DFT results

According to GW (G₀W₀@HSE06), Pt4Ag2SeS5 [Cm] has a computed energy gap of 0.59 eV.